α-cristobalite SiO2(101) with single silanols (one OH per surface Si) at 4.9 per nm², reaction O-MoCl2(OH)2* + H2O → O-MoCl(OH)3* + HCl (co-reactant's ligand exchange; following O-H* + MoCl5 → O-MoCl4* + HCl and then O-MoCl4* + H2O → O-MoCl3(OH)* + HCl and then O-MoCl3(OH)* + H2O → O-MoCl2(OH)2* + HCl; the grafted Mo is bonded to one O of the surface), A = 1.63 nm² per surface cell / transition-state theory on HSE06-D3(BJ)//r2SCAN+rVV10 (remark: r2SCAN+rVV10 missed its lab check on barriers; a lower path may exist; other bonds change too; the products lie above the transition state) / log10 of the rate of crossing the barrier in s⁻¹ (from the gas at 1 Torr, per free site, 100 °C) 1.4 / log10 of the rate of crossing the barrier in s⁻¹ (from the gas at 1 Torr, per free site, 200 °C) 1.4 / log10 of the rate of crossing the barrier in s⁻¹ (from the gas at 1 Torr, per free site, 300 °C) 1.4 / log10 of the rate of crossing the barrier in s⁻¹ (from the gas at 1 Torr, per free site, 400 °C) 1.4 / log10 of the rate constant of crossing the barrier in s⁻¹ (from the adsorbed state, 100 °C) 4.4 / log10 of the rate constant of crossing the barrier in s⁻¹ (from the adsorbed state, 200 °C) 6.1
Cl-terminated Si(001)-(2×1) under +3.0% in-plane strain, reaction SiH4(g) + Cl* → H* + SiH3Cl(g) (exchange with a surface group; the two bonds swap partners) at a surface Si atom, A = 2.51 nm² per surface cell / transition-state theory on r2SCAN+rVV10 (remark: not checked against measurements) / log10 of the rate of crossing the barrier in s⁻¹ (from the gas at 1 Torr, per free site, 400 °C) -7.6 / log10 of the rate of crossing the barrier in s⁻¹ (from the gas at 1 Torr, per free site, 600 °C) -5.1 / log10 of the rate of crossing the barrier in s⁻¹ (from the gas at 1 Torr, per free site, 800 °C) -3.5 / log10 of the rate of crossing the barrier in s⁻¹ (from the gas at 1 Torr, per free site, 1000 °C) -2.3